First-principles data

Crystal & Space group & Case & Functional & Remark & Highest zone-center phonon [cm-1] \\
\hline
NbV & Cmmm, No. 65 & biaxially strained by +2.4% in the (010) plane, cell otherwise fixed & MACE-MPA-0 (machine-learned potential) & without LO-TO splitting & 170 \\
Au4C3 & R-3m, No. 166 & - & PET-OMat-S (machine-learned potential) & doubtful: it relaxed to a cell whose proportions differ from the given one's by over 8%; without LO-TO splitting & 499 \\
Ti2NbN3 & Immm, No. 71 & - & MACE-MPA-0 (machine-learned potential) & without LO-TO splitting & 522 \\
TiWO5 & I4mm & - & LDA & without LO-TO splitting & 1045 \\
Fe4N & Pm-3m, No. 221 & - & GGA-PBEsol & without LO-TO splitting & 597 \\
AuInV4Se8 & F-43m, No. 216 & - & MACE-MPA-0 (machine-learned potential) & without LO-TO splitting & 255 \\
Pb2SSe & P2/m & - & GGA-PBEsol & without LO-TO splitting & 208 \\
ordered TaW1.5Mo0.5N3 & Amm2, No. 38 & - & PET-MAD-S 1.6 (machine-learned potential) & without LO-TO splitting & 520 \\